{"compound": "AgAl5S8", "space_group": "#216", "method": "DFT (r2SCAN)", "band center of the strongest IR absorption [cm^-1]": 361, "band strength A of the most intense IR absorption [km/mol]": 4339, "total infrared absorption intensity [km/mol]": 8341, "maximum polar-mode LO frequency ω_LO [cm^-1]": 482}
{"compound": "ScPtAl", "space_group": "#62", "method": "DFT (r2SCAN)", "one-dimensional r.m.s. amplitude of vibration of scandium atoms at 298 K [Å]": 0.085, "one-dimensional r.m.s. amplitude of vibration of platinum atoms at 298 K [Å]": 0.080, "one-dimensional r.m.s. amplitude of vibration of aluminum atoms at 298 K [Å]": 0.085}